hydroxylated monoclinic HfO2(001), with 7.6 bridging OH per nm², reaction O-H* + ZrCl4 → O-ZrCl3* + HCl (first ligand exchange), 1.06 nm² cell
functional: r2SCAN+rVV10
H-Cl distance at the transition state (a bond that the reaction forms): 1.41 Å
Zr-O distance at the transition state (a bond that the reaction forms): 2.08 Å
O-H distance at the transition state (a bond that the reaction breaks): 1.40 Å
Zr-Cl distance at the transition state (a bond that the reaction breaks): 3.00 Å
lower bound on the transition state's imaginary frequency: 240 cm-1

reaction Mo((CH3)3CN)2(N(CH3)2)(NH2)* + H* → Mo((CH3)3CN)2(NH2)* + HN(CH3)2* on Mo/N-terminated β-Mo2N(001)
functional: optB88-vdW//rev-vdW-DF2
remark: the same calculation in rev-vdW-DF2 missed its lab check; the program warned about an electronic state; the saddle is only one stage's, and another may be higher; DFT didn't follow the whole path
activation barrier from the separately adsorbed reactants: 1.62 eV